DFT-PBE gives the (110) surface of rock-salt ZrN in Fm-3m (9.8 Å film) a surface energy of 2.50 J/m².

SevenNet-l3i5 (machine-learned potential) predicts that the (110) surface plane of CsCl-type FeAl (16.3 Å thin film) has a surface energy of 1.53 J/m².

DFT-PBEsol gives the (11-20) surface plane of TaCu in R-3m (5.5 Å thin film) a surface energy of 2.16 J/m².

DFT-PBE predicts that the (100) surface plane of Hf3Zr2N5 in C2/m (9.3 Å thin film) has a surface energy of 2.41 J/m².

DFT-PBE gives the (010) surface of Nb2AsP in Imm2 (3.4 Å film) (remark: doubtful: it includes the strain energy of another functional's geometry) a surface energy of 1.81 J/m².

DFT-PBE gives the (001) surface of Ru2GaBi in P21 (10.1 Å film) (remark: doubtful: it includes the strain energy of another functional's geometry) a surface energy of 0.60 J/m².

DFT-PBEsol gives the (11-20) surface plane of Si2CGe in P3m1 (5.1 Å thin film) a surface energy of 0.72 J/m².

PET-MAD-S 1.6 (machine-learned potential) gives the (001) surface plane of fcc Ir (5.8 Å thin film) a surface energy of 3.00 J/m².

DFT-PBEsol gives the (100) surface plane of HfTiCu2Ge2 in I4mm (3.7 Å thin film) a surface energy of 2.15 J/m².

PET-MAD-S 1.6 (machine-learned potential) gives the (001) surface plane of RuCu2 in I4/mmm (17.5 Å thin film) a surface energy of 1.86 J/m².

DFT (r2SCAN) gives the (11-20) surface plane of 3R-LaCuO2 (3.9 Å thin film) a surface energy of 0.73 J/m².

DFT-PBEsol predicts that the (110) surface of orthorhombic tridymite (SiO2) in C2221 (13.2 Å film) (remark: doubtful: it includes the strain energy of another functional's geometry) has a surface energy of 1.84 J/m². Measurements on SiO2 (amorphous) find a mean surface energy of 0.259 J/m² (296 K, surface enthalpy, dried precipitated silica gel, heat of solution calorimetry).

DFT-PBE gives the (11-20) surface plane of TaVC in P3m1 (7.5 Å thin film) (remark: doubtful: it includes the strain energy of another functional's geometry) a surface energy of 3.31 J/m².

PET-OMat-S (machine-learned potential) predicts that the (11-20) surface plane of BaAu2 in P6/mmm (7.2 Å thin film) has a surface energy of 0.55 J/m².

DFT-PBEsol predicts that the (11-20) surface plane of RuRh in P-6m2 (6.7 Å thin film) has a surface energy of 3.29 J/m².

DFT-PBEsol gives the (100) surface plane of SrCuZnGe2 in I-4m2 (4.2 Å thin film) a surface energy of 0.99 J/m².